Calculated properties

At the harmonic transition-state theory on r2SCAN+rVV10//rev-vdW-DF2 level, conversion of the ring species cyclo[CH2CH2CH2CH2CH2]* to cyclo[CH2CH2CH2CH2CH]* with release of H* onto Si/Ti-terminated Ti5Si3(0001) (remark: the same calculation in rev-vdW-DF2 missed its lab check on barriers; run without spin, with rev-vdW-DF2's change with spin added; the program warned about an electronic state) shows a log10 of the forward rate constant in s⁻¹ at 200 °C of 11.1, a log10 of the forward rate constant in s⁻¹ at 300 °C of 11.4, a log10 of the forward rate constant in s⁻¹ at 400 °C of 11.6, a lg(k_rev/s⁻¹) at 300 °C, site-normalised, unit coverages of -6.9 and a log10 of the reactive sticking probability at 300 °C of -0.1.
At the harmonic transition-state theory on r2SCAN+rVV10//rev-vdW-DF2 level, the reaction IrCp(CO)2* → IrCp(CO)* + CO* on Ir(111) precovered with 5.0 O per nm² (1.61 nm² cell) (remark: the same calculation in rev-vdW-DF2 missed its lab check on clean surfaces' barriers; an adsorbate's ring lies on the surface, and has nearly left its metal; may be too fast, as any rise to the separated fragments isn't counted) shows a log10 of the forward rate constant in s⁻¹ at 200 °C of 7.3, a log10 of the forward rate constant in s⁻¹ at 300 °C of 8.3 and a log10 of the forward rate constant in s⁻¹ at 400 °C of 9.0.
At the harmonic transition-state theory on rev-vdW-DF2 level, HCHO(ad) → CH2(ad) + O(ad) on EtCp/Mo(110) (EtCp precoverage 2.3 × 10¹⁴ cm⁻²) (surface cell area 1.75 nm²) (remark: this method missed its lab check on clean surfaces' barriers) shows a log10 of the forward rate constant in s⁻¹ at 200 °C of 8.5, a log10 of the forward rate constant in s⁻¹ at 300 °C of 9.3, a log10 of the forward rate constant in s⁻¹ at 400 °C of 9.9 and a lg(k_rev/s⁻¹) at 300 °C, site-normalised, unit coverages of -4.8.
At the harmonic transition-state theory on r2SCAN+rVV10//rev-vdW-DF2 level, the reaction Hf(CH3NCH2)* → Hf* + CH3NCH2* on Si-terminated HfSi(210) (axes b < c < a) (remark: the same calculation in rev-vdW-DF2 missed its lab check on barriers; the saddle has no imaginary mode on a rigid slab) shows a log10 of the forward rate constant in s⁻¹ at 200 °C of -4.0, a log10 of the forward rate constant in s⁻¹ at 300 °C of -1.3, a log10 of the forward rate constant in s⁻¹ at 400 °C of 0.7 and a lg(k_rev/s⁻¹) at 300 °C, site-normalised, unit coverages of 11.1.
According to harmonic transition-state theory on r2SCAN+rVV10//rev-vdW-DF2, TiBr4* → TiBr3* + Br* on C49 TiSi2(021) (Si-terminated, a < c < b setting) (remark: the same calculation in rev-vdW-DF2 missed its lab check on barriers; an adsorbed state has a lower form, perhaps behind a barrier; DFT didn't follow the whole path) has a log10 of the forward rate constant in s⁻¹ at 200 °C of 11.8, a log10 of the forward rate constant in s⁻¹ at 300 °C of 11.9 and a log10 of the forward rate constant in s⁻¹ at 400 °C of 11.9.
According to harmonic transition-state theory on optB88-vdW//rev-vdW-DF2, N-N bond scission in adsorbed N2 to give 2 N* on Pt(111) (remark: the same calculation in rev-vdW-DF2 missed its lab check on barriers) has a log10 of the forward rate constant in s⁻¹ at 200 °C of -21.9, a log10 of the forward rate constant in s⁻¹ at 300 °C of -16.0, a log10 of the forward rate constant in s⁻¹ at 400 °C of -11.9, a lg(k_rev/s⁻¹) at 300 °C, site-normalised, unit coverages of -7.7 and a log10 of the reactive sticking probability at 300 °C of -29.2.
According to harmonic transition-state theory on rev-vdW-DF2, the reaction Ni(acac)2* → Ni(acac)* + acac* on Al/Ni-terminated NiAl(110) precovered with 11.0 H per nm² (1.64 nm² cell, acac: acetylacetonate) (remark: this method missed its lab check on clean surfaces' barriers; the saddle has no imaginary mode on a rigid slab; DFT didn't follow the whole path; the saddle is mainly another motion than the bond's breaking; may be too fast, as any rise to the separated fragments isn't counted) has a log10 of the forward rate constant in s⁻¹ at 200 °C of 9.7, a log10 of the forward rate constant in s⁻¹ at 300 °C of 10.3, a log10 of the forward rate constant in s⁻¹ at 400 °C of 10.7 and a log10(sr) at 300 °C, with sr the reactive sticking coefficient without blocking by the layer of 0.0.
According to harmonic transition-state theory on RPBE//rev-vdW-DF2, CH3CH2CH2* → CH3CH2CH* + H*, Al/Cu-terminated η2-CuAl(001), axes b < c < a (remark: the barrier may be too low, as DFT didn't follow the whole path) has a log10 of the forward rate constant in s⁻¹ at 200 °C of -6.3, a log10 of the forward rate constant in s⁻¹ at 300 °C of -3.0, a log10 of the forward rate constant in s⁻¹ at 400 °C of -0.6 and a lg(k_rev/s⁻¹) at 300 °C, site-normalised, unit coverages of 2.0.
At the harmonic transition-state theory on optB88-vdW//rev-vdW-DF2 level, the reaction between surface-bound Al(C2H5) and H that leaves Al and C2H6 adsorbed on a Ni2Al3(10-11) surface terminated by aluminum (remark: the same calculation in rev-vdW-DF2 missed its lab check on barriers) shows a log10 of the forward rate coefficient in s⁻¹ per surface site at 200 °C, for unit coverages of the reactants of -5.8, a log10 of the forward rate coefficient in s⁻¹ per surface site at 300 °C, for unit coverages of the reactants of -2.5, a log10 of the forward rate coefficient in s⁻¹ per surface site at 400 °C, for unit coverages of the reactants of -0.2 and a lg(k_rev/s⁻¹) at 300 °C, site-normalised, unit coverages of -1.2.
At the harmonic transition-state theory on optB88-vdW//rev-vdW-DF2 level, the reaction NiCp(NO)* → Ni(NO)* + (Cp)* on Ni/Si-terminated NiSi(111) precovered with 1.9 (Cp) per nm² (1.54 nm² cell) (remark: the same calculation in rev-vdW-DF2 missed its lab check on clean surfaces' barriers; the surface itself rearranges; only an estimate, as no saddle converged; may be too fast, as any rise to the separated fragments isn't counted) shows a log10 of the forward rate constant in s⁻¹ at 200 °C of -1.9, a log10 of the forward rate constant in s⁻¹ at 300 °C of 0.6, a log10 of the forward rate constant in s⁻¹ at 400 °C of 2.3 and a log10(sr) at 300 °C, with sr the reactive sticking coefficient without blocking by the layer of 0.0.
According to harmonic transition-state theory on r2SCAN+rVV10//rev-vdW-DF2, the reaction Al(CH3)3F* → Al(CH3)3* + F* on Al-terminated D023-ZrAl3(110) (remark: the same calculation in rev-vdW-DF2 missed its lab check on barriers) has a log10 of the forward rate constant in s⁻¹ at 200 °C of 0.7, a log10 of the forward rate constant in s⁻¹ at 300 °C of 2.7, a log10 of the forward rate constant in s⁻¹ at 400 °C of 4.2 and a lg(k_rev/s⁻¹) at 300 °C, site-normalised, unit coverages of 0.6.
According to harmonic transition-state theory on RPBE//rev-vdW-DF2, the reaction Ru(PhEt)(chd)* + O* → Ru(cyclo[C(CH2CH2)CHCHCHCHCH])(chd)* + OH* on Ru(10-15) precovered with 5.9 O per nm² (1.69 nm² cell, PhEt: ethylbenzene, chd: 1,3-cyclohexadiene) (remark: a bond is so stretched that an adsorbate may be little more than its pieces; the layer rearranges into a higher form than its reference, and a lower one may exist; the barrier may be far too high, as the path may not begin at the reactant's lowest pose; the search may have missed a lower arrangement of the layer; may be too fast, as any rise to the separated fragments isn't counted) has a log10 of the forward rate coefficient in s⁻¹ per surface site at 200 °C, for unit coverages of the reactants of -16.5, a log10 of the forward rate coefficient in s⁻¹ per surface site at 300 °C, for unit coverages of the reactants of -11.4 and a log10 of the forward rate coefficient in s⁻¹ per surface site at 400 °C, for unit coverages of the reactants of -7.9.
According to harmonic transition-state theory on r2SCAN+rVV10//rev-vdW-DF2, the reaction SiH2Cl2* → SiHCl2* + H* on Si-terminated IrSi(011) (axes b < a < c) precovered with 2.5 CH2CHCH2 per nm² (surface cell area 1.57 nm²) (remark: the same calculation in rev-vdW-DF2 missed its lab check on clean surfaces' barriers) has a log10 of the forward rate constant in s⁻¹ at 200 °C of 4.7, a log10 of the forward rate constant in s⁻¹ at 300 °C of 5.9, a log10 of the forward rate constant in s⁻¹ at 400 °C of 6.8, a lg(k_rev/s⁻¹) at 300 °C, site-normalised, unit coverages of -8.3 and a log10(sr) at 300 °C, with sr the reactive sticking coefficient without blocking by the layer of -6.7.
According to harmonic transition-state theory on optB88-vdW//rev-vdW-DF2, the reaction Cu(acac)* + H* → Cu* + Hacac* on Al/Cu-terminated θ-CuAl2(101) (Hacac: acetylacetone (enol), acac: acetylacetonate) (remark: the same calculation in rev-vdW-DF2 missed its lab check on barriers; the surface itself rearranges; a lower path, on which other bonds change too, may exist; an earlier saddle may be higher) has a log10 of the forward rate coefficient in s⁻¹ per surface site at 200 °C, for unit coverages of the reactants of -4.5, a log10 of the forward rate coefficient in s⁻¹ per surface site at 300 °C, for unit coverages of the reactants of -1.4, a log10 of the forward rate coefficient in s⁻¹ per surface site at 400 °C, for unit coverages of the reactants of 0.7 and a lg(k_rev/s⁻¹) at 300 °C, site-normalised, unit coverages of 6.7.
At the harmonic transition-state theory on r2SCAN+rVV10//rev-vdW-DF2 level, the elementary step Hf(HI)(NH)I2* → Hf(NH)I2* + HI* on HfN(100) with mixed Hf/N termination (remark: the same calculation in rev-vdW-DF2 missed its lab check on barriers; freeing the products takes more than this barrier; a reactant or product has no intact minimum) shows a log10 of the forward rate constant in s⁻¹ at 200 °C of 10.5, a log10 of the forward rate constant in s⁻¹ at 300 °C of 10.9 and a log10 of the forward rate constant in s⁻¹ at 400 °C of 11.2.
At the harmonic transition-state theory on optB88-vdW//rev-vdW-DF2 level, MoOCl4* → MoCl4* + O* on the Si-terminated Mo3Si(110) surface with 5.9 CH3/nm² preadsorbed (surface cell area 1.35 nm²) (remark: the same calculation in rev-vdW-DF2 missed its lab check on clean surfaces' barriers; the layer rearranges into a higher form than its reference, and a lower one may exist; may be too fast, as any rise to the separated fragments isn't counted) shows a log10 of the forward rate constant in s⁻¹ at 200 °C of 5.0, a log10 of the forward rate constant in s⁻¹ at 300 °C of 6.3, a log10 of the forward rate constant in s⁻¹ at 400 °C of 7.2 and a log10(sr) at 300 °C, with sr the reactive sticking coefficient without blocking by the layer of 0.0.
At the harmonic transition-state theory on RPBE//rev-vdW-DF2 level, the elementary step *WCl5 + *AlH3Cl → *WHCl5 + *AlH2Cl on the W(110) surface (remark: the path's real top is probably higher; only an estimate, as no saddle converged) shows a log10 of the forward rate coefficient in s⁻¹ per surface site at 200 °C, for unit coverages of the reactants of 1.3, a log10 of the forward rate coefficient in s⁻¹ per surface site at 300 °C, for unit coverages of the reactants of 3.4 and a log10 of the forward rate coefficient in s⁻¹ per surface site at 400 °C, for unit coverages of the reactants of 4.7.
At the harmonic transition-state theory on r2SCAN+rVV10//rev-vdW-DF2 level, the reaction Al(CH3)3* → Al(CH3)2* + CH3* on Al-terminated RuAl(100) precovered with 2.5 (EtCp) per nm² (surface cell area 1.61 nm²) (remark: the same calculation in rev-vdW-DF2 missed its lab check on clean surfaces' barriers; the barrier may be far too high, as the path may not begin at the reactant's lowest pose; the saddle has no imaginary mode on a rigid slab; the layer rearranges into a higher form than its reference, and a lower one may exist; the search may have missed a lower arrangement of the layer) shows a log10 of the forward rate constant in s⁻¹ at 200 °C of 1.4, a log10 of the forward rate constant in s⁻¹ at 300 °C of 2.9 and a log10 of the forward rate constant in s⁻¹ at 400 °C of 4.0.
At the harmonic transition-state theory on optB88-vdW//rev-vdW-DF2 level, the surface reaction RhCl(CO)2(ads) + Si(ads) → Rh(CO)2(ads) + SiCl(ads) on Rh(211) bearing 3.7 preadsorbed Si per nm² (surface cell area 1.07 nm²) (remark: the same calculation in rev-vdW-DF2 missed its lab check on clean surfaces' barriers; a bond is so stretched that an adsorbate may be little more than its pieces; a ligand is bound by another atom than usual; an adsorbed state may be short-lived; it may split as it lands; may be too fast, as any rise to the separated fragments isn't counted) shows a log10 of the forward rate coefficient in s⁻¹ per surface site at 200 °C, for unit coverages of the reactants of 7.1, a log10 of the forward rate coefficient in s⁻¹ per surface site at 300 °C, for unit coverages of the reactants of 8.1 and a log10 of the forward rate coefficient in s⁻¹ per surface site at 400 °C, for unit coverages of the reactants of 8.8.
At the harmonic transition-state theory on RPBE//rev-vdW-DF2 level, the reaction Ni(CH2CHCH2)(Cp)* → Ni(Cp)* + CH2CHCH2* on Ni-terminated δ-Ni2Si(100) (axes b < a < c) precovered with 7.6 H per nm² (surface cell area 1.05 nm²) (remark: the layer rearranges into a higher form than its reference, and a lower one may exist; an adsorbate's ring lies on the surface, and has nearly left its metal; close to its periodic image, so may depend on the cell's size; a lower path may have been missed; only an estimate, as no saddle converged; may be too fast, as any rise to the separated fragments isn't counted; the reactant is unbound in this method, so this means little) shows a log10 of the forward rate constant in s⁻¹ at 200 °C of 11.8, a log10 of the forward rate constant in s⁻¹ at 300 °C of 12.2 and a log10 of the forward rate constant in s⁻¹ at 400 °C of 12.5.
At the harmonic transition-state theory on r2SCAN+rVV10//rev-vdW-DF2 level, the reaction Co(CH2CHCH2)(CO)3* → Co(CO)3* + CH2CHCH2* on Co/Si-terminated CoSi(100) precovered with 5.1 I per nm² (1.56 nm² cell) (remark: the same calculation in rev-vdW-DF2 missed its lab check on clean surfaces' barriers; the slab's lower magnetic state isn't used; may be too fast, as any rise to the separated fragments isn't counted) shows a log10 of the forward rate constant in s⁻¹ at 200 °C of 2.1, a log10 of the forward rate constant in s⁻¹ at 300 °C of 3.6 and a log10 of the forward rate constant in s⁻¹ at 400 °C of 4.6.
At the harmonic transition-state theory on r2SCAN+rVV10//rev-vdW-DF2 level, the elementary step SiCl4* → SiCl3* + Cl* on the Si-terminated ZrSi2(021) surface, axes c < a < b (remark: the same calculation in rev-vdW-DF2 missed its lab check on barriers; DFT didn't follow the whole path) shows a log10 of the forward rate constant in s⁻¹ at 200 °C of 8.5, a log10 of the forward rate constant in s⁻¹ at 300 °C of 9.2, a log10 of the forward rate constant in s⁻¹ at 400 °C of 9.6, a lg(k_rev/s⁻¹) at 300 °C, site-normalised, unit coverages of -6.1 and a log10 of the reactive sticking probability at 300 °C of -3.6.
At the harmonic transition-state theory on optB88-vdW//rev-vdW-DF2 level, the reaction SiH3N(CH3)2* → N(CH3)2* + SiH3* on Si-terminated CoSi2(111) whose surface already holds 1.8 PF3 per nm² (surface cell area 1.12 nm²) (remark: the same calculation in rev-vdW-DF2 missed its lab check on clean surfaces' barriers; a lower path may have been missed; may be too fast, as any rise to the separated fragments isn't counted) shows a log10 of the forward rate constant in s⁻¹ at 200 °C of 7.7, a log10 of the forward rate constant in s⁻¹ at 300 °C of 8.5 and a log10 of the forward rate constant in s⁻¹ at 400 °C of 9.0.
At the harmonic transition-state theory on optB88-vdW//rev-vdW-DF2 level, the reaction ScCp3* → ScCp2* + (Cp)* on Al/Sc-terminated Al3Sc(111) precovered with 3.4 C2H5 per nm² (surface cell area 2.03 nm²) (remark: the same calculation in rev-vdW-DF2 missed its lab check on clean surfaces' barriers; the layer rearranges into a higher form than its reference, and a lower one may exist; only an estimate, as no saddle converged; may be too fast, as any rise to the separated fragments isn't counted) shows a log10 of the forward rate constant in s⁻¹ at 200 °C of 11.3, a log10 of the forward rate constant in s⁻¹ at 300 °C of 11.4 and a log10 of the forward rate constant in s⁻¹ at 400 °C of 11.4.